Simulation summary

According to r²SCAN, a normal Si–O bond near the interface of SiO2 with the polar faces of Al0.25Ga0.75N (1.4 Å into the amorphous SiO2 from interface 2, the N face, (000-1), of Al0.25Ga0.75N against SiO2, total charge 0, reaction: Si-O + H2 → Si-H + H-O) (remark: one path at one site in one model; the bonds that change differ from those named; the reactants have a lower arrangement; the products have a lower arrangement; not checked against measurements) has a reaction energy, ΔE of 1.79 eV.